r2SCAN gives Rh_i migration in Mo3Si in #223 (remark: not checked against measurements) a migration barrier in all three dimensions of 0.93 eV and a solution energy at the highest saddle point, relative to bulk Rh of 6.92 eV.